First-principles data

Au3NbTe4 in P-43m, temperature: 900, carriers: electrons, doping: 19 / DFT (r2SCAN) / electron drift mobility along the second-best axis at T = 900 K from AMSET 6 cm²/Vs / polar optical phonon (POP) fraction of intrinsic electron scattering at 900 K 86 % / 1/τ_POP (electrons, pure crystal, 900 K) 97.3 per ps / μe (n = 10¹⁹ cm⁻³, 900 K, AMSET) 4 cm²/Vs / electrical conductivity at an electron concentration of 10¹⁹ cm⁻³ and 900 K (AMSET) 7 S/cm / n-type PF_max at 900 K (AMSET, best axis) 22.2 μW/(cm K²)